Computed values

At the r2SCAN level, the neutral La vacancy (V_La) (12-fold site) in orthorhombic AlAuLa (Imm2) (supercell of 24 atoms) shows an average displacement of first-nearest-neighbor atoms away from the defect site of -0.051 Å and a greatest distance moved by any host atom of 0.186 Å.

At the r2SCAN level, the neutral Zn vacancy (V_Zn) (site 1 of 2) in tetragonal Zn2Cd3Mg3S8 (P-4) (supercell of 32 atoms) (remark: doubtful: the cell, or its vacuum, may be too small for this result) shows an average displacement of first-nearest-neighbor atoms away from the defect site of 0.202 Å and a greatest distance moved by any host atom of 0.206 Å.

At the r2SCAN level, a neutral Al-on-Ga antisite (Al_Ga) (site 1 of 2) in triclinic Al3Ga4As7 (P1) (supercell of 42 atoms) shows an average displacement of first-nearest-neighbor atoms away from the defect site of -0.001 Å and a greatest distance moved by any host atom of 0.003 Å.

At the r2SCAN level, a neutral In-on-Ti antisite (In_Ti) in cubic InPtTi6 (Pm-3) (supercell of 32 atoms) shows an average displacement of first-nearest-neighbor atoms away from the defect site of 0.039 Å and a greatest distance moved by any host atom of 0.163 Å.

At the r2SCAN level, a neutral Pt-on-Rh antisite in Rh2PtIn (P4/mmm) (32-atom cell) shows an average displacement of first-nearest-neighbor atoms away from the defect site of 0.013 Å and a greatest distance moved by any host atom of 0.018 Å.

According to r2SCAN, the neutral O vacancy (V_O) (next to 2 Ni and 1 Te) in triclinic NiTeO4 (P-1) (supercell of 36 atoms) has an average displacement of first-nearest-neighbor atoms away from the defect site of 0.085 Å and a greatest distance moved by any host atom of 0.271 Å.

According to r2SCAN, a neutral Pt vacancy (site 3 of 4) in ScPt9Sn2 (P4/mmm) (24-atom cell) has an average displacement of first-nearest-neighbor atoms away from the defect site of -0.026 Å and a greatest distance moved by any host atom of 0.054 Å.

At the r2SCAN level, the neutral Y vacancy (V_Y) (site 3 of 3) in rhombohedral Y5C (R-3m) (supercell of 24 atoms) shows an average displacement of first-nearest-neighbor atoms away from the defect site of 0.013 Å and a greatest distance moved by any host atom of 0.065 Å.

At the r2SCAN level, the neutral Sb vacancy (V_Sb) (site 3 of 5) in triclinic Ga4In3As2Sb5 (P1) (supercell of 28 atoms) shows an average displacement of first-nearest-neighbor atoms away from the defect site of -0.277 Å and a greatest distance moved by any host atom of 0.926 Å.

At the r2SCAN level, a neutral In-on-As antisite (In_As) (next to 4 In) in tetragonal AlIn4As4Sb (I-4m2) (supercell of 30 atoms) shows an average displacement of first-nearest-neighbor atoms away from the defect site of 0.107 Å and a greatest distance moved by any host atom of 0.132 Å.

According to r2SCAN, a neutral Si-on-Sn antisite in SnGe5Si2 (Pm) (32-atom cell) has an average displacement of first-nearest-neighbor atoms away from the defect site of -0.177 Å and a greatest distance moved by any host atom of 0.179 Å.

According to r2SCAN, a neutral O vacancy (next to 2 Al) in Ba2AlNbO6 (P4/mmm) (40-atom cell) has an average displacement of first-nearest-neighbor atoms away from the defect site of 0.246 Å and a greatest distance moved by any host atom of 0.246 Å.

At the r2SCAN level, the neutral Al vacancy (V_Al) in hexagonal Al3Pd5 (P6_3/mcm) (supercell of 32 atoms) shows an average displacement of first-nearest-neighbor atoms away from the defect site of -0.003 Å and a greatest distance moved by any host atom of 0.190 Å.

At the r2SCAN level, a neutral Li-on-Na antisite (Li_Na) in trigonal RhLiNa2H6 (P-3m1) (supercell of 60 atoms) shows an average displacement of first-nearest-neighbor atoms away from the defect site of -0.061 Å and a greatest distance moved by any host atom of 0.095 Å.

According to r2SCAN, the neutral As vacancy (V_As) (site 1 of 3) in orthorhombic In4PAs3 (Pmn2_1) (supercell of 32 atoms) has an average displacement of first-nearest-neighbor atoms away from the defect site of -0.279 Å and a greatest distance moved by any host atom of 0.679 Å.

At the r2SCAN level, a neutral Ge vacancy (next to 2 Ge and 2 Sn) in Sn4SiGe3 (Pmm2) (32-atom cell) shows an average displacement of first-nearest-neighbor atoms away from the defect site of -0.511 Å and a greatest distance moved by any host atom of 2.083 Å.

At the r2SCAN level, the neutral Zn vacancy (V_Zn) (7-fold site) in trigonal Zn6Au3Ca2 (P31m) (supercell of 33 atoms) shows an average displacement of first-nearest-neighbor atoms away from the defect site of 0.000 Å and a greatest distance moved by any host atom of 0.055 Å.

According to r2SCAN, the neutral Y vacancy (V_Y) (next to 2 Pd and 6 Rh) in orthorhombic PdRh5Y6 (Cmmm) (supercell of 36 atoms) has an average displacement of first-nearest-neighbor atoms away from the defect site of 0.172 Å and a greatest distance moved by any host atom of 0.416 Å.

At the PBEsol level, a neutral Ga-on-Mn antisite (Ga_Mn) (11-fold site) in rhombohedral Ga4Mn3 (R-3m) (supercell of 28 atoms) shows an average displacement of first-nearest-neighbor atoms away from the defect site of 0.065 Å and a greatest distance moved by any host atom of 0.161 Å.

At the r2SCAN level, a neutral Ir-on-Ti antisite (Ir_Ti) in orthorhombic IrTi2CaO8 (Cmmm) (supercell of 24 atoms) shows an average displacement of first-nearest-neighbor atoms away from the defect site of -0.023 Å and a greatest distance moved by any host atom of 0.069 Å.

At the PBEsol level, a neutral Sr-on-Mg antisite (Sr_Mg) in rhombohedral Sn2Ag2Mg2Sr (R-3m) (supercell of 28 atoms) shows an average displacement of first-nearest-neighbor atoms away from the defect site of 0.149 Å and a greatest distance moved by any host atom of 0.442 Å.

According to r2SCAN, the neutral Pt vacancy (V_Pt) (site 2 of 4) in tetragonal Pt9TiSc2 (P4/mmm) (supercell of 24 atoms) has an average displacement of first-nearest-neighbor atoms away from the defect site of -0.029 Å and a greatest distance moved by any host atom of 0.094 Å.

At the PBEsol level, the neutral Mn vacancy (V_Mn) in rhombohedral Mn3CrHf2 (R-3m) (supercell of 24 atoms) shows an average displacement of first-nearest-neighbor atoms away from the defect site of -0.020 Å and a greatest distance moved by any host atom of 0.061 Å.

According to r2SCAN, the neutral Ti vacancy (V_Ti) (site 2 of 2) in trigonal MoTiSiC3 (P3m1) (supercell of 48 atoms) has an average displacement of first-nearest-neighbor atoms away from the defect site of 0.083 Å and a greatest distance moved by any host atom of 0.218 Å.